Computed values

A gold dopant on a silicon site (Au_Si) in beta-N4Si3 was studied in HSE06, where its max. stable charge state q equals 1 e and its lowest stable charge state q equals -3 e.
the bond-breaking step that turns adsorbed TiBr2 into adsorbed TiBr plus bromine adatom on N/Ti-terminated TiN(100) was studied in harmonic transition-state theory on optB88-vdW//rev-vdW-DF2 (remark: the same calculation in rev-vdW-DF2 missed its lab check on barriers), where its log10(k_1/s⁻¹), forward step, T = 200 °C equals -2.2, its log10(k_1/s⁻¹), forward step, T = 300 °C equals 0.5, its log10(k_1/s⁻¹), forward step, T = 400 °C equals 2.3 and its log10 of the site-normalized backward rate constant in s⁻¹ at unit coverages, 300 °C equals 11.4.